{"compound": "orthorhombic CaAuZn₂ intermetallic", "space_group": "#63", "system": "(010) surface, 9.9 Å thick film", "method": "PBEsol", "E_surf [J/m²]": 0.79}
{"compound": "Sc6MnAs2", "space_group": "P-62m", "system": "(10-10) surface, 12.5 Å film", "method": "HISS", "remark": "doubtful: it includes the strain energy of another functional's geometry", "E_surf [J/m²]": 1.02}
{"compound": "YIr4Ge6", "space_group": "I-42m", "system": "(001) surface, 8.9 Å film", "method": "r²SCAN", "E_surf [J/m²]": 1.26}
{"compound": "hexagonal CoCu₂ intermetallic", "space_group": "#187", "system": "(112̄0) surface, 4.9 Å thick film", "method": "EAM (force field)", "E_surf [J/m²]": 1.88}
{"compound": "tetragonal Mg₃Zn₂Sn intermetallic", "space_group": "#123", "system": "(110) surface, 4.7 Å thick film", "method": "PET-MAD-S 1.6 (machine-learned potential)", "E_surf [J/m²]": 0.65}
{"compound": "orthorhombic Na₂PtS₂ (sodium platinum sulfide)", "space_group": "#71", "system": "(010) surface, 6.6 Å thick film", "method": "PET-OMat-S+D3(BJ) (machine-learned potential)", "E_surf [J/m²]": 0.58}
{"compound": "monoclinic VNi₅ intermetallic", "space_group": "#12", "system": "(110) surface, 12.5 Å thick film", "method": "HSE06", "remark": "doubtful: it includes the strain energy of another functional's geometry", "E_surf [J/m²]": 2.60}
{"compound": "IrCo5", "space_group": "P-62m", "system": "(10-10) surface, 15.1 Å film", "method": "PBEsol", "E_surf [J/m²]": 2.87}
{"compound": "rhombohedral NiF₃ (nickel fluoride)", "space_group": "#148", "system": "(112̄0) surface, 12.0 Å thick film", "method": "PBEsol", "E_surf [J/m²]": 0.73}
{"compound": "rhombohedral Al₄NP₃", "space_group": "#160", "system": "(112̄0) surface, 9.2 Å thick film", "method": "BEEF-vdW", "remark": "doubtful: it includes the strain energy of another functional's geometry", "E_surf [J/m²]": 0.58}
{"compound": "orthorhombic Mg₃IrCu intermetallic", "space_group": "#63", "system": "(110) surface, 8.6 Å thick film", "method": "PET-OMat-S (machine-learned potential)", "E_surf [J/m²]": 1.10}
{"compound": "monoclinic Cd₅S₂Se₃", "space_group": "#5", "system": "(100) surface, 9.5 Å thick film", "method": "LDA", "remark": "doubtful: it includes the strain energy of another functional's geometry", "E_surf [J/m²]": 0.79}
{"compound": "Ti6MoCo5", "space_group": "Immm", "system": "(001) surface, 18.8 Å film", "method": "PBEsol", "E_surf [J/m²]": 2.18}
{"compound": "trigonal KAsSeO₆", "space_group": "#149", "system": "(112̄0) surface, 7.3 Å thick film", "method": "MS-B86bl", "remark": "doubtful: it includes the strain energy of another functional's geometry", "E_surf [J/m²]": 0.33}
{"compound": "tetragonal Y₂IrSi₂ (yttrium iridium silicide)", "space_group": "#127", "system": "(100) surface, 12.9 Å thick film", "method": "HSE06", "remark": "doubtful: it includes the strain energy of another functional's geometry", "E_surf [J/m²]": 1.66}
{"compound": "L12 YTl₃", "system": "(111) surface, 8.1 Å thick film", "method": "PET-MAD-S 1.6 (machine-learned potential)", "E_surf [J/m²]": 0.72}